Relaxed structures from a DFT study of interstitial C in Al4Sb3As (P-43m)

They can include metastable forms and reference structures, such as a clean host or a free molecule. Learned potentials proposed many of the starting structures, and made any amorphous part.

A periodic cell (Al24As6CSb18, charge +2), relaxed in r2SCAN+rVV10 with forces of up to 0.12 eV/Å left:
49
Lattice="-6.0351 -6.0351 6.0351 -6.0351 6.0351 6.0351 -6.0351 0 -12.0703" pbc="T T T"
Sb -8.95 -0.059 -9.121
Al -7.734 0.897 -6.898
As -11.865 0.143 -6.208
Sb -9.099 -3.033 -5.979
As -11.997 -5.849 -5.915
As -5.869 -0.169 -5.858
Sb -8.97 3.121 -5.922
Al -13.349 4.561 -4.656
Al -12.862 -1.401 -4.65
Al -7.444 -1.573 -4.5
Al -10.548 1.429 -4.544
Al -10.924 -4.129 -4.281
C -12.005 -2.675 -3.325
Sb -14.885 -0.031 -3.098
Sb -9.069 -0.108 -3.006
Sb -2.973 0.014 -3.008
Sb -12.027 3 -2.982
Sb -14.213 -3.053 -2.917
Al -10.936 -1.729 -1.873
Al -4.558 -1.483 -1.496
Al -10.512 4.547 -1.46
Al -16.615 -1.268 -1.374
Al -13.494 1.429 -1.365
Al -7.491 1.398 -1.449
Sb -9.189 -2.998 -0.168
As -12.008 -0.107 -0.122
As -6.008 -0.038 -0.044
Sb -8.982 2.989 0.034
Al -7.523 -1.496 1.326
Al -10.576 1.354 1.378
Al -4.567 1.455 1.368
Al -10.571 -4.516 1.494
Al -13.441 -1.281 1.535
Al -7.423 4.603 1.458
Sb -6.005 -3.045 2.925
Sb -8.987 -0.044 2.991
Sb -15.217 0.151 2.988
Sb -12.015 2.877 3.034
Sb -5.908 3.09 3.035
Sb -12.067 -2.994 3.08
Al -4.538 -1.508 4.526
Al -7.449 1.501 4.498
Al -7.418 -4.593 4.587
Al -10.572 -1.415 4.633
Al -13.545 1.415 4.616
As -12.047 0.003 6.036
Sb -8.98 3.036 6.02
Sb -8.856 -2.931 6.089
Al -10.55 1.412 7.423

A periodic cell (Al24As6CSb18, charge +4), relaxed in r2SCAN+rVV10 with forces of up to 0.16 eV/Å left:
49
Lattice="-6.0351 -6.0351 6.0351 -6.0351 6.0351 6.0351 -6.0351 0 -12.0703" pbc="T T T"
Sb -9.067 0.074 -9.021
Al -7.427 1.389 -7.428
Sb -8.972 -2.861 -6.071
As -5.936 0.042 -6.015
Sb -9.171 3.003 -5.941
Al -7.418 -1.359 -4.58
Al -10.732 1.341 -4.524
Al -4.479 1.427 -4.524
Al -10.673 -3.885 -4.432
Sb -9.01 0.039 -3.036
Sb -12.229 2.897 -2.986
Sb -5.978 2.981 -2.979
Sb -2.946 -0.012 -2.943
Sb -12.269 -2.768 -2.788
Al -10.522 -1.357 -1.436
Al -4.583 -1.447 -1.447
Al -13.635 1.348 -1.354
Al -7.467 1.433 -1.435
Al -10.808 4.399 -1.36
Al -7.182 -4.37 -1.207
Sb -9.063 -3.034 -0.01
As -6.029 -0.024 -0.027
As -11.948 0.112 -0.03
Sb -8.993 3.07 -0.034
Al -13.112 -1.607 1.203
C -16.856 0.274 1.202
Al -7.453 -1.443 1.44
Al -4.593 1.424 1.386
Al -1.579 -1.541 1.535
Al -10.528 1.496 1.465
Al -7.475 4.62 1.467
Sb -15.511 -0.841 2.264
Sb -6.094 2.916 2.932
Sb -6.029 -3.003 3.023
Sb -9.025 -0.001 2.997
Sb -12.038 3.034 2.952
Al -4.608 4.417 4.443
Al -7.451 -4.53 4.625
Al -10.562 -1.434 4.558
Al -4.623 -1.398 4.565
Al -7.495 1.431 4.594
As -6.079 5.79 5.94
Sb -9.053 -3.015 6.047
As -6.077 -0.017 6.031
Sb -9.09 2.983 6.02
As -12.017 -0.05 6.051
Al -7.576 -1.369 7.465
Al -10.647 1.461 7.512
Sb -9.133 0.003 9.083

A periodic cell (Al24As6CSb18), relaxed in r2SCAN+rVV10 with forces of up to 0.17 eV/Å left:
49
Lattice="-6.0351 -6.0351 6.0351 -6.0351 6.0351 6.0351 -6.0351 0 -12.0703" pbc="T T T"
Sb -9.08 -0.048 -8.999
Al -7.544 1.525 -7.507
Al -10.688 -1.368 -7.36
As -5.86 0.228 -6.206
Sb -9.117 3.009 -6.001
Sb -9.377 -3.2 -5.94
Al -7.316 -1.185 -4.913
Al -10.823 -4.806 -4.491
Al -10.664 1.44 -4.52
Sb -12.123 -3.027 -3.052
Sb -8.979 -0.086 -3.121
Sb -3.043 -0.043 -3.036
Sb -12.15 2.995 -2.956
Sb -6.027 2.99 -2.992
Sb -14.934 0.146 -2.803
Al -4.75 -1.486 -1.604
Al -10.525 -1.58 -1.54
Al -7.501 1.401 -1.468
Al -10.606 4.572 -1.512
Al -13.199 1.759 -0.84
Sb -8.937 -3.028 -0.009
As -11.917 -0.183 -0.016
As -6.053 -0.039 -0.02
Sb -9.097 2.958 -0.022
C -13.253 2.964 0.785
Al -13.469 -1.512 1.414
Al -10.511 1.253 1.435
Al -7.507 4.514 1.438
Al -10.539 -4.509 1.457
Al -7.405 -1.491 1.496
Al -4.609 1.392 1.468
Sb -12.202 2.75 2.812
Sb -15.04 -0.057 2.981
Sb -6.039 2.993 3.025
Sb -6.005 -3.069 3.126
Sb -8.979 -0.085 3.086
Al -7.53 -4.64 4.644
Al -10.614 -1.497 4.634
Al -13.507 1.326 4.633
Al -7.516 1.486 4.624
Sb -9.246 2.977 5.977
As -6.152 5.882 6.046
Sb -9.063 -3.047 6.106
As -12.044 -0.063 6.103
As -6.118 0.056 6.103
Al -7.626 4.469 7.48
Al -7.571 -1.381 7.561
Al -10.583 1.354 7.605
Al -10.597 -1.421 10.58

A periodic cell (Al24As6CSb18, charge -2), relaxed in r2SCAN+rVV10 with forces of up to 0.12 eV/Å left:
49
Lattice="-6.0351 -6.0351 6.0351 -6.0351 6.0351 6.0351 -6.0351 0 -12.0703" pbc="T T T"
Sb -8.919 -0.058 -9.142
Al -10.523 -1.426 -7.471
Al -7.482 1.434 -7.52
Al -10.692 4.748 -7.05
As -6.081 -0.067 -6.099
Sb -9.103 -3.108 -5.96
As -12.029 -0.012 -5.999
Sb -8.988 2.968 -6.002
C -11.513 5.648 -5.471
Al -4.699 1.444 -4.695
Al -10.665 -4.905 -4.621
Al -7.478 -1.513 -4.567
Al -13.077 4.736 -4.649
Al -13.51 -1.42 -4.491
Al -10.57 1.428 -4.545
Sb -12.011 -3.103 -3.072
Sb -3.127 0.083 -3.147
Sb -9.003 -0.024 -2.985
Sb -12.01 2.959 -2.937
Sb -15.14 -0.042 -2.849
Al -10.624 -1.48 -1.472
Al -4.438 -1.442 -1.391
Al -13.502 1.441 -1.394
Al -7.444 1.472 -1.444
Al -10.541 4.533 -1.405
As -0.902 -0.186 -0.9
Sb -9.055 -2.995 0.019
As -12.05 -0.032 0.029
As -5.978 0.035 -0.039
Sb -8.964 3.012 0.09
Al -7.452 -1.36 1.4
Al -13.507 -1.467 1.493
Al -10.592 1.429 1.469
Al -4.568 1.432 1.499
Al -7.401 4.597 1.591
Sb -5.963 -2.873 2.928
Sb -12.027 -2.995 3.036
Sb -15.011 0.005 3.111
Sb -9.014 0.018 3.057
Sb -11.992 3.025 3.069
Sb -5.886 3.052 3.157
Al -7.753 -4.179 4.309
Al -10.651 -1.36 4.637
Al -13.474 1.485 4.648
Al -7.435 1.481 4.63
Sb -9.133 -2.883 6.116
As -12.071 0.045 6.12
Sb -8.905 3.051 6.182
Al -10.54 1.44 7.534

A periodic cell (Al24As6CSb18, charge -1, atomic moments summing to 0.4 μB), relaxed in r2SCAN+rVV10 with forces of up to 0.18 eV/Å left:
49
Lattice="-6.0351 -6.0351 6.0351 -6.0351 6.0351 6.0351 -6.0351 0 -12.0703" pbc="T T T"
Sb -8.92 -0.075 -9.13
Al -10.531 -1.435 -7.461
Al -7.481 1.43 -7.528
Al -10.638 4.661 -7.032
As -6.09 -0.066 -6.098
Sb -9.112 -3.117 -5.958
As -12.029 -0.006 -5.999
Sb -8.952 2.947 -5.953
C -11.6 5.664 -5.548
Al -4.719 1.46 -4.708
Al -10.701 -4.898 -4.644
Al -7.48 -1.52 -4.565
Al -13.064 4.648 -4.591
Al -13.499 -1.425 -4.497
Al -10.563 1.404 -4.535
Sb -3.154 0.084 -3.172
Sb -12.013 -3.105 -3.073
Sb -8.995 -0.034 -2.978
Sb -11.968 2.935 -2.901
Sb -15.129 -0.055 -2.848
Al -10.618 -1.484 -1.469
Al -4.47 -1.421 -1.396
Al -13.509 1.434 -1.384
Al -7.445 1.477 -1.442
Al -10.527 4.554 -1.385
As -0.911 -0.178 -0.935
Sb -9.054 -2.996 0.021
As -12.039 -0.026 0.03
As -5.983 0.054 -0.018
Sb -8.958 3.015 0.094
Al -7.456 -1.362 1.4
Al -13.484 -1.442 1.512
Al -10.581 1.431 1.476
Al -4.553 1.44 1.517
Al -7.4 4.618 1.563
Sb -5.957 -2.879 2.927
Sb -12.023 -2.991 3.046
Sb -15.032 0.018 3.093
Sb -9.005 0.019 3.064
Sb -11.991 3.026 3.067
Sb -5.898 3.079 3.161
Al -7.803 -4.148 4.257
Al -10.645 -1.361 4.637
Al -13.484 1.494 4.636
Al -7.429 1.487 4.628
Sb -9.128 -2.889 6.122
As -12.056 0.067 6.106
Sb -8.896 3.082 6.157
Al -10.52 1.454 7.541

A periodic cell (Al24As6CSb18, charge +1, atomic moments summing to 0.4 μB), relaxed in r2SCAN+rVV10 with forces of up to 0.13 eV/Å left:
49
Lattice="-6.0351 -6.0351 6.0351 -6.0351 6.0351 6.0351 -6.0351 0 -12.0703" pbc="T T T"
Al -7.769 0.824 -6.903
Sb -9.082 -3.011 -5.997
As -12 -5.832 -5.918
As -5.859 -0.176 -5.857
Sb -9.028 3.118 -5.904
Al -13.37 4.592 -4.65
Al -12.996 -1.417 -4.593
Al -10.582 1.417 -4.557
Al -7.434 -1.557 -4.507
Al -10.87 -4.094 -4.298
C -11.905 -2.615 -3.362
Sb -14.921 -0.033 -3.095
Sb -9.041 -0.067 -3.02
Sb -2.982 0.008 -3.023
Sb -12.04 3.009 -2.993
Sb -13.917 -3.274 -2.714
Al -10.87 -1.693 -1.893
Al -4.566 -1.473 -1.499
Al -7.467 1.421 -1.456
Al -10.518 4.553 -1.477
Al -16.604 -1.274 -1.393
Al -13.526 1.438 -1.406
Sb -9.168 -2.991 -0.17
As -12.015 -0.093 -0.151
As -5.991 -0.007 -0.04
Sb -8.98 3.002 0.014
Al -7.513 -1.471 1.326
Al -10.587 1.369 1.358
Al -4.532 1.494 1.397
Al -10.568 -4.513 1.48
Al -13.451 -1.291 1.499
Al -7.413 4.601 1.455
Sb -6.05 -3.066 2.922
Sb -3.031 -0.144 2.952
Sb -8.998 -0.021 2.975
Sb -15.203 0.155 2.98
Sb -12.023 2.88 3.033
Sb -5.916 3.091 3.044
Sb -12.057 -2.974 3.058
Al -7.453 1.503 4.502
Al -7.46 -4.59 4.593
Al -4.619 -1.535 4.551
Al -10.543 -1.429 4.623
Al -13.529 1.402 4.621
As -5.904 0.11 5.899
As -12.022 0 6.037
Sb -8.985 3.052 6.011
Sb -8.869 -2.929 6.093
Al -10.534 1.431 7.447

A periodic cell (Al24As6CSb18, charge +3, atomic moments summing to 0.5 μB), relaxed in r2SCAN+rVV10:
49
Lattice="-6.0351 -6.0351 6.0351 -6.0351 6.0351 6.0351 -6.0351 0 -12.0703" pbc="T T T"
Sb -9.068 0.066 -9.019
Al -7.431 1.413 -7.43
Sb -8.922 -2.831 -6.102
As -5.905 0.046 -6.056
Sb -9.135 3.028 -5.922
Al -7.385 -1.33 -4.613
Al -10.624 -3.873 -4.497
Al -10.716 1.377 -4.523
Al -4.486 1.432 -4.543
Sb -8.994 0.037 -3.051
Sb -2.966 -0.018 -2.95
Sb -12.24 2.883 -2.979
Sb -5.981 2.987 -3
Sb -12.227 -2.786 -2.818
Al -10.513 -1.36 -1.451
Al -4.595 -1.464 -1.443
Al -13.635 1.342 -1.387
Al -7.463 1.443 -1.437
Al -10.764 4.417 -1.445
As -11.936 0.107 -0.058
Sb -9.05 -3.032 -0.017
As -6.027 -0.022 -0.019
Sb -9.013 3.059 -0.042
C -16.848 0.301 1.189
Al -13.154 -1.485 1.28
Al -7.445 -1.454 1.449
Al -4.592 1.43 1.406
Al -10.528 1.49 1.449
Al -1.604 -1.571 1.525
Al -7.494 4.593 1.467
Sb -15.479 -0.743 2.343
Sb -12.046 3.029 2.936
Sb -6.038 -3.024 3.047
Sb -9.038 -0.017 2.997
Sb -6.098 2.917 2.96
Al -4.639 4.428 4.503
Al -10.562 -1.463 4.568
Al -4.625 -1.394 4.569
Al -7.512 1.42 4.601
Al -7.447 -4.583 4.654
Al -13.235 1.636 4.793
As -12.039 -0.073 6.046
As -6.072 -0.009 6.045
Sb -9.13 2.951 6.031
As -6.137 5.745 6.007
Sb -9.036 -3.023 6.061
Al -7.569 -1.363 7.489
Al -10.672 1.435 7.515
Sb -9.168 -0.026 9.099

A periodic cell (Al24As6CSb18, charge +2), relaxed in r2SCAN+rVV10 with forces of up to 0.11 eV/Å left:
49
Lattice="-6.0351 -6.0351 6.0351 -6.0351 6.0351 6.0351 -6.0351 0 -12.0703" pbc="T T T"
As -6.114 -0.077 -11.907
Al -7.74 -1.178 -10.149
C -8.717 -0.095 -8.72
Al -10.155 -1.178 -7.752
Al -7.418 0.766 -7.416
Al -10.656 4.529 -7.336
Sb -9.032 -3.032 -6.125
As -11.926 -0.082 -6.148
Sb -8.978 2.789 -6.073
As -5.88 -0.277 -5.878
Al -10.582 -4.631 -4.644
Al -13.357 -1.511 -4.624
Al -10.712 1.417 -4.594
Al -7.482 -1.632 -4.517
Al -4.532 1.345 -4.547
Sb -9.178 -0.148 -3.083
Sb -15.068 -0.154 -3.006
Sb -2.918 -0.069 -2.981
Sb -6.059 2.879 -3.014
Sb -12.139 3.013 -3.006
Sb -12.103 -3.264 -2.93
Al -7.59 1.276 -1.553
Al -4.489 -1.583 -1.453
Al -10.663 -1.563 -1.397
Al -13.499 1.35 -1.444
Al -10.541 4.42 -1.448
As -6.17 -0.235 -0.155
Sb -9.051 -3.131 0.005
As -12.057 -0.081 0.01
Sb -9 2.855 0.017
Al -5.128 1.639 0.9
Al -13.476 -1.55 1.411
Al -7.487 4.539 1.382
Al -7.499 -1.586 1.51
Al -10.616 1.335 1.48
Sb -3.084 2.098 2.94
Sb -15.072 -0.105 2.972
Sb -5.843 -2.94 3.067
Sb -9.039 -0.084 3.086
Sb -12.029 2.888 3.072
Sb -6.115 2.92 3.081
Al -7.286 -4.661 4.561
Al -10.7 -1.509 4.58
Al -13.511 1.328 4.59
Al -7.53 1.367 4.751
Sb -8.97 -3.104 5.949
As -12.04 -0.057 6.068
Sb -8.986 3.087 6.24
Al -10.583 1.387 7.523

A periodic cell (Al24As6CSb18, charge +2), relaxed in r2SCAN+rVV10:
49
Lattice="-6.0351 -6.0351 6.0351 -6.0351 6.0351 6.0351 -6.0351 0 -12.0703" pbc="T T T"
As -6.098 -0.033 -11.855
Sb -9.105 0.003 -8.934
Al -7.495 1.532 -7.382
Sb -9.085 -2.898 -5.988
As -6.071 0.038 -5.991
Al -9.5 0.029 -5.93
Sb -9.142 3.143 -5.918
Al -10.664 -4.542 -4.512
Al -13.571 -1.374 -4.516
Al -4.598 1.514 -4.539
Al -7.43 -1.376 -4.449
Al -13.303 4.423 -4.067
Sb -11.152 2.012 -4.032
Sb -12.121 -2.929 -2.952
Sb -3.08 0.016 -2.957
Sb -6.05 -2.996 -2.87
Sb -9.13 0.143 -2.919
Sb -14.977 0.22 -2.907
C -12.225 3.368 -2.697
Al -13.304 1.992 -1.632
Al -10.961 4.456 -1.598
Al -7.582 -4.573 -1.378
Al -16.687 -1.271 -1.396
Al -7.467 1.616 -1.367
Al -4.556 -1.414 -1.293
Al -10.743 -1.33 -1.349
Sb -9.117 -2.917 0.023
As -12.161 0.262 -0.037
Sb -9.19 3.126 -0.033
As -6.061 0.071 0.071
Al -7.562 4.652 1.444
Al -7.54 -1.38 1.501
Al -13.531 -1.244 1.492
Al -10.633 1.53 1.497
Al -4.621 1.532 1.518
Sb -6.198 -3.206 2.919
Sb -12.095 -2.913 2.995
Sb -6.042 3.156 3.048
Sb -15.223 0.001 3.109
Sb -9.064 0.093 3.091
Al -4.786 -1.656 4.397
Al -10.643 -1.403 4.61
Al -7.472 1.577 4.626
Al -7.55 -4.649 4.729
As -6.054 -0.108 5.913
As -12.111 0.016 6.039
Sb -9.074 -2.961 6.091
Sb -8.932 3.107 6.256
Al -10.594 1.409 7.447

A periodic cell (Al24As6CSb18), relaxed in r2SCAN+rVV10:
49
Lattice="-6.0351 -6.0351 6.0351 -6.0351 6.0351 6.0351 -6.0351 0 -12.0703" pbc="T T T"
Al -7.196 -1.123 -10.682
Al -10.496 -1.585 -7.586
Al -7.494 1.455 -7.519
As -11.886 -5.807 -6.154
Sb -8.897 -3.002 -6.083
As -11.873 -0.187 -6.063
Sb -9.062 3.078 -6.131
As -6.043 0.049 -6.032
Al -10.585 1.462 -4.66
Al -10.525 -4.444 -4.611
Al -7.46 -1.39 -4.581
Al -4.598 1.394 -4.478
Sb -12.037 3.061 -3.093
Sb -12.075 -2.994 -3.025
Sb -6.117 -3 -2.958
Sb -9.084 0.009 -3.018
Sb -6.104 3.021 -3.024
Sb -3.172 -0.141 -2.783
Al -13.506 1.435 -1.57
Al -10.628 -1.465 -1.416
Al -7.59 1.515 -1.435
Al -10.656 4.628 -1.442
Al -4.851 -1.553 -1.104
As -12.103 0.011 -0.036
Sb -9.181 3.022 0.035
Sb -9.088 -3.047 0.074
As -6.216 0.124 0.09
Al -13.549 -1.43 1.413
Al -4.632 1.486 1.448
Al -7.592 -1.389 1.521
Al -10.73 1.473 1.486
Al -7.665 4.528 1.566
Sb -3.002 -0.001 2.927
Sb -6.098 -3.016 2.979
Sb -15.136 0.008 2.985
Sb -9.185 0.028 3.108
Sb -6.07 3.026 3.066
Al -7.542 -4.567 4.556
Al -10.748 -1.471 4.641
Al -7.268 1.145 4.557
Al -13.604 1.418 4.6
Sb -9.087 -2.996 6.034
C -10.332 2.994 6.013
As -12.297 -0.135 6.062
Sb -8.3 2.963 6.116
Al -10.892 1.554 7.154
Al -7.474 -1.434 7.451
Sb -9.112 0.173 8.797
Al -10.566 -1.329 10.487

A periodic cell (Al24As6CSb18, atomic moments summing to 0.9 μB), relaxed in r2SCAN+rVV10 with forces of up to 0.12 eV/Å left:
49
Lattice="-6.0351 -6.0351 6.0351 -6.0351 6.0351 6.0351 -6.0351 0 -12.0703" pbc="T T T"
Al -7.208 -1.237 -10.51
Al -10.568 -1.53 -7.531
Al -7.487 1.468 -7.52
As -11.967 -5.926 -6.099
Sb -8.977 -3.023 -6.088
As -11.956 -0.071 -6.078
Sb -9.051 3.076 -6.109
As -6.043 0.049 -6.032
Al -10.587 -4.496 -4.612
Al -7.512 -1.393 -4.632
Al -10.601 1.486 -4.645
Al -4.588 1.387 -4.481
Sb -12.103 -2.973 -3.059
Sb -6.158 -3.016 -3.067
Sb -9.088 0.014 -3.03
Sb -11.966 3.044 -2.978
Sb -6.07 3.03 -3.013
Sb -3.15 -0.172 -2.811
Al -13.516 1.438 -1.547
Al -10.637 -1.471 -1.436
Al -7.546 1.488 -1.446
Al -10.594 4.63 -1.383
Al -4.844 -1.639 -1.241
As -12.11 -0.003 -0.045
As -6.162 0.047 0.037
Sb -9.091 -3.044 0.062
Sb -9.098 3.015 0.056
Al -13.536 -1.433 1.431
Al -4.593 1.446 1.381
Al -10.721 1.466 1.434
Al -7.584 -1.4 1.508
Al -7.586 4.561 1.541
Sb -15.136 0.008 2.991
Sb -3.027 0 2.969
Sb -5.957 3.05 2.969
Sb -6.162 -2.995 3.074
Sb -9.175 0.047 3.066
Al -7.268 1.287 4.423
Al -7.558 -4.623 4.6
Al -10.712 -1.438 4.641
Al -13.589 1.445 4.579
Sb -9.069 -2.991 6.018
As -12.249 -0.065 6.047
C -10.378 2.996 6.017
Sb -8.314 2.875 6.215
Al -10.933 1.637 7.27
Al -7.503 -1.383 7.434
Sb -9.128 0.216 8.809
Al -10.547 -1.33 10.507

A periodic cell (Al24As6CSb18, charge +1, atomic moments summing to 0.4 μB), relaxed in r2SCAN+rVV10 with forces of up to 0.11 eV/Å left:
49
Lattice="-6.0351 -6.0351 6.0351 -6.0351 6.0351 6.0351 -6.0351 0 -12.0703" pbc="T T T"
As -6.104 -0.087 -11.887
Al -7.711 -1.241 -10.114
C -8.672 -0.204 -8.657
Al -10.127 -1.246 -7.714
Al -7.448 0.849 -7.429
Al -10.633 4.51 -7.344
Sb -9.015 -3.068 -6.08
As -11.92 -0.097 -6.131
Sb -8.974 2.796 -6.077
As -5.899 -0.237 -5.897
Al -10.595 -4.626 -4.601
Al -13.386 -1.534 -4.598
Al -10.679 1.412 -4.601
Al -7.464 -1.611 -4.52
Al -4.541 1.356 -4.545
Sb -9.165 -0.149 -3.076
Sb -15.07 -0.147 -3
Sb -2.926 -0.036 -2.972
Sb -6.056 2.892 -3.013
Sb -12.104 2.976 -2.986
Sb -12.123 -3.253 -2.923
Al -7.578 1.277 -1.548
Al -10.657 -1.586 -1.413
Al -4.479 -1.569 -1.444
Al -13.493 1.335 -1.432
Al -10.549 4.449 -1.445
As -6.172 -0.232 -0.158
Sb -9.04 -3.119 0.027
As -12.053 -0.107 0.018
Sb -9.001 2.88 -0.003
Al -5.138 1.679 0.865
Al -13.505 -1.565 1.421
Al -10.619 1.357 1.446
Al -7.504 4.56 1.388
Al -7.487 -1.567 1.523
Sb -3.26 1.822 2.763
Sb -15.062 -0.089 2.994
Sb -5.84 -2.952 3.076
Sb -9.03 -0.025 3.055
Sb -12.013 2.901 3.07
Sb -6.148 2.99 3.085
Al -10.688 -1.466 4.53
Al -7.296 -4.651 4.6
Al -13.504 1.351 4.599
Al -7.494 1.376 4.744
Sb -8.981 -3.013 5.884
As -12.041 -0.053 6.057
Sb -8.977 3.08 6.241
Al -10.581 1.385 7.521

A periodic cell (Al24As6CSb18, charge +2), relaxed in r2SCAN+rVV10:
49
Lattice="-6.0351 -6.0351 6.0351 -6.0351 6.0351 6.0351 -6.0351 0 -12.0703" pbc="T T T"
Al -7.525 1.496 -7.448
Al -10.633 4.61 -7.435
As -12.051 -6.006 -5.995
Sb -9.121 -2.912 -6.047
As -5.994 0.226 -5.933
Sb -9.119 3.017 -5.942
Al -10.694 -4.435 -4.568
Al -7.583 -1.263 -4.607
Al -13.515 -1.406 -4.471
Al -10.72 1.448 -4.493
Sb -3.115 0.22 -3.136
Sb -12.126 3.107 -2.972
Sb -6.198 -2.904 -2.946
Sb -9.165 -0.009 -2.883
Sb -12.038 -2.924 -2.848
Al -4.665 -1.276 -1.465
Al -13.58 1.523 -1.42
Al -7.565 1.485 -1.413
Al -10.733 4.678 -1.332
Al -10.484 -1.579 -1.1
Sb -8.029 -4.025 -0.882
As -12.12 0.045 0.048
As -6.244 -0.033 0.047
Sb -9.118 3.092 0.053
C -9.377 -2.668 0.156
Al -10.438 -4.046 1.234
Al -7.988 -1.616 1.218
Al -13.608 -1.364 1.462
Al -1.499 -1.369 1.469
Al -4.724 1.387 1.503
Al -10.723 1.523 1.478
Al -7.544 4.646 1.501
Sb -6.234 -2.94 2.875
Sb -6.082 3.065 3.043
Sb -12.066 -2.905 3.095
Sb -9.152 -0.016 3.069
Sb -3.086 0.027 3.076
Sb -15.18 0.139 3.133
Al -12.133 0.019 3.511
Al -7.429 -4.624 4.549
Al -4.733 -1.42 4.537
Al -7.535 1.511 4.625
Al -10.37 -1.672 4.825
Sb -9.109 3.149 5.988
As -11.91 -0.14 6.067
As -6.117 0.03 6.064
Sb -8.896 -3.226 6.238
Al -10.634 1.56 7.468
Sb -9.111 0.066 9.076

A periodic cell (Al24As6CSb18), relaxed in r2SCAN+rVV10 with forces of up to 0.15 eV/Å left:
49
Lattice="-6.0351 -6.0351 6.0351 -6.0351 6.0351 6.0351 -6.0351 0 -12.0703" pbc="T T T"
As -6.12 -0.079 -11.869
Al -7.693 -1.29 -10.072
C -8.613 -0.312 -8.563
Al -10.108 -1.302 -7.663
Al -7.475 0.9 -7.432
Al -10.635 4.516 -7.352
As -11.927 -0.103 -6.126
Sb -8.977 2.821 -6.077
Sb -9.003 -3.1 -6.028
As -5.909 -0.202 -5.901
Al -10.613 -4.626 -4.564
Al -13.422 -1.551 -4.588
Al -10.668 1.411 -4.619
Al -7.447 -1.592 -4.516
Al -4.541 1.357 -4.534
Sb -9.163 -0.14 -3.083
Sb -15.072 -0.127 -2.994
Sb -2.919 -0.012 -2.961
Sb -6.042 2.917 -3.017
Sb -12.071 2.952 -2.969
Sb -12.139 -3.235 -2.911
Al -7.586 1.306 -1.57
Al -4.473 -1.565 -1.45
Al -10.652 -1.592 -1.426
Al -13.489 1.334 -1.422
Al -10.553 4.476 -1.434
As -6.229 -0.261 -0.228
Sb -9.043 -3.113 0.041
As -12.049 -0.114 0.018
Sb -8.994 2.913 -0.011
Al -5.106 1.577 0.824
Al -13.52 -1.565 1.428
Al -10.611 1.377 1.414
Al -7.491 4.569 1.412
Al -7.484 -1.556 1.524
Sb -3.376 1.543 2.644
Sb -15.058 -0.076 3.011
Sb -9.013 0.032 3.026
Sb -5.842 -2.952 3.085
Sb -12.001 2.901 3.061
Sb -6.103 3.013 3.056
Al -10.663 -1.413 4.488
Al -7.328 -4.603 4.644
Al -13.5 1.369 4.609
Al -7.453 1.414 4.716
Sb -9.035 -2.948 5.87
As -12.04 -0.042 6.051
Sb -8.969 3.081 6.239
Al -10.583 1.396 7.518

A periodic cell (Al48As12CSb36, charge +2), relaxed in r2SCAN+rVV10:
97
Lattice="6.0351 12.0703 6.0351 6.0351 6.0351 -12.0703 -6.0351 12.0703 -6.0351" pbc="T T T"
Al 0.899 19.866 -17.2
Sb 2.938 20.234 -15.157
Sb 3.009 12.115 -15.093
Sb 0.165 15.275 -15.054
Sb 3.029 24.053 -15.068
C 3.357 18.054 -14.74
Al 1.894 16.99 -13.783
Al 4.582 13.565 -13.516
Al 4.581 25.579 -13.518
Al 4.65 18.93 -13.444
As 0.133 18.096 -12.19
As 0.005 12.107 -12.087
As 6.03 12.11 -12.066
Sb 3.015 15.173 -12.125
Sb 3.093 20.968 -12.12
As 6.04 24.176 -12.057
As 6.185 17.902 -11.911
Al 4.49 10.716 -10.688
Al 1.445 13.577 -10.671
Al -1.379 16.672 -10.709
Al 4.622 22.693 -10.66
Al 7.511 13.493 -10.585
Al 1.435 19.511 -10.62
Al 7.5 19.567 -10.596
Al 7.479 25.664 -10.618
Al 4.602 16.544 -10.53
Sb 3.039 18.085 -9.051
Sb 9.018 18.053 -9.078
Sb 6.019 21.117 -9.056
Sb 3.085 24.167 -9.068
Sb -0.037 9.075 -9.031
Sb 5.907 9.082 -9.032
Sb 2.952 12.102 -9.007
Sb 6.063 15.013 -8.967
Sb -0.003 15.104 -9.048
Sb 0.056 21.125 -9.033
Al 10.523 19.579 -7.575
Al -1.408 13.445 -7.515
Al 1.491 16.627 -7.48
Al 4.582 19.547 -7.474
Al 1.503 22.724 -7.477
Al 7.463 22.734 -7.512
Al 4.683 25.692 -7.524
Al 4.548 7.414 -7.442
Al 1.353 10.637 -7.407
Al 7.466 10.618 -7.395
Al 4.574 13.486 -7.419
Al 7.473 16.654 -7.433
Sb -3.001 15.113 -6.157
As 11.916 18.006 -6.185
Sb 3.034 3.042 -6.068
Sb 9.007 21.133 -6.052
As -0.025 6.074 -6.02
Sb 3.017 9.071 -6.035
As 6.019 12.047 -5.966
Sb 3.026 15.091 -5.97
Sb 9.049 15.063 -6.021
As 0.06 18.08 -6.038
As 6.022 18.114 -6.007
Sb 3.033 21.127 -6.029
Sb -2.989 9.237 -5.86
As -0.124 12.061 -5.889
Al 1.395 7.545 -4.584
Al 1.445 13.477 -4.586
Al 7.485 13.517 -4.555
Al -1.369 16.651 -4.594
Al 1.475 19.551 -4.577
Al 7.452 19.575 -4.562
Al 4.598 22.716 -4.606
Al 4.583 10.591 -4.534
Al 10.589 16.623 -4.543
Al 4.586 16.688 -4.523
Al -1.719 10.955 -4.13
Sb 3.056 6.069 -3.074
Sb -0.06 9.138 -3.013
Sb 3.015 12.052 -2.983
Sb 6.037 15.092 -2.993
Sb 9.021 18.106 -3.021
Sb 0.008 21.098 -3.014
Sb 3.008 24.142 -3.042
Sb -0.061 14.932 -2.93
Sb 2.994 18.131 -2.94
Al 1.378 4.68 -1.533
Al 1.489 22.656 -1.474
Al 4.642 7.45 -1.449
Al 1.532 10.509 -1.421
Al 4.595 13.512 -1.441
Al 1.402 16.656 -1.401
Al 7.457 16.684 -1.427
Al 4.54 19.657 -1.346
Sb 3.094 8.978 0.039
As 6.058 12.078 0
Sb 3.007 15.08 -0.006
Al 4.628 10.618 1.449
Al 7.505 13.542 1.425
Al 4.555 16.695 1.437
Sb 6.017 15.097 2.983
